{"formula": "SiO₂(101) surface in the α-cristobalite phase with a silanol number of 4.9 OH/nm² (single silanols)", "case": "etch step (*O)3ZrF + HCl(g) → (*O)2ZrClF···*OH (HCl adding across the Zr-O back bond; Zr in place of the reacting Si atom), 1.63 nm² cell", "xc": "r2SCAN+rVV10", "remark": "this method missed its lab check on barriers; a lower adsorbed state, with the proton already passed, may exist", "activation barrier (from the adsorbed state) [eV]": 0.22}
{"formula": "otherwise H-terminated Si(110)", "case": "reaction SiH3Cl(g) → SiH2Cl* + H* (dissociative adsorption) at two bonded surface atoms (bare Si and bare Si), 1.25 nm² cell", "xc": "r2SCAN+rVV10", "remark": "this method missed its lab check on barriers", "activation barrier (from the adsorbed state) [eV]": 0.16, "transition-state energy (relative to the separated reactants) [eV]": -0.29, "reverse barrier [eV]": 2.13, "overall barrier (largest rise from any state to a later one) [eV]": 0.16}